Sn$_3$Ge$_5$Te$_8$ (Cm); GGA-PBEsol; energy of formation: -0.16 eV/atom
Co$_4$NiCu$_3$ (R$\bar{3}$m); GGA-PBEsol; net moment: 0.86 μB/atom
NbSn (R$\bar{3}$m); DFT-LDA; density of states within about 0.2 eV of the Fermi level: 0.874 states/eV per atom; mean Fermi velocity: 4.598 10⁵ m/s
Pd$_5$Au (P4/mmm); HSE03; volume: 15.4 Å³/atom